Simulation summary

intergranular diffusion of Bi along the Σ5 (310)[001] symmetrical tilt boundary in fcc Cu was studied in DFT (PBEsol) (remark: the same calculation in r2SCAN missed its lab check), where its migration barrier of the pair of substitutional Bi and a vacancy on Cu sites (along [1-30]) equals 2.21 eV, its migration barrier of the Bi interstitial or interstitialcy (along [001]) equals 1.58 eV and its migration barrier of the Bi interstitial or interstitialcy (along [1-30]) equals 1.75 eV.
Bi diffusion along the coincidence interface of Cu(111) with N-terminated TiN(111) (matched at 4:3 surface cells, rotated by 30°, TiN strained by -2.4% and -2.4%) was studied in DFT (PBEsol) (remark: the same calculation in r2SCAN missed its lab check; an idealized interface), where its migration barrier of the pair of substitutional Bi and a vacancy on Cu sites (along [-101]) equals 1.25 eV and its migration barrier of the pair of substitutional Bi and a vacancy on Cu sites (along [1-21]) equals 1.25 eV.